Calculated properties

GaInO$_{4}$Zn in R3m, No. 160, As at the In position ($\mathrm{As_{In}}$), ordered approximant, zero net defect charge by HSE06 -> distance from As to O (the nearest O) 1.90 Å, stretching force constant between As and O (the nearest O) 6.8 eV/Å², distance from As to O (the 2nd to 3rd nearest O) 1.92 Å, stretching force constant between As and O (the 2nd to 3rd nearest O) 5.4 eV/Å², distance from As to O (the 4th to 5th nearest O) 2.49 Å, stretching force constant between As and O (the 4th to 5th nearest O) -1.2 eV/Å²
surface-bound atomic boron on tantalum (110), B coverage 1.6 atoms/nm², lowest-energy site by rev-vdW-DF2 -> height of B above the clean surface's top atoms 0.81 Å, distance from B to the nearest Ta 2.14 Å, Bader charge of B -1.11 e